Calculated properties

compound & space group & system & theory & result \\
\hline
tetragonal Cu$_2$MnGeS$_4$ & I$\bar{4}$2m & - & SOGGA11 & mean atomic volume 19 Å3/atom \\
cubic Mg$_4$SiGeO$_8$ & F$\bar{4}$3m & +1.5% biaxial strain in the (001) plane & PET-OMAD-S (machine-learned potential) & E$_{strain}$ 4.092 meV atom⁻¹; average in-plane stress (tensile positive) 4.388 GPa \\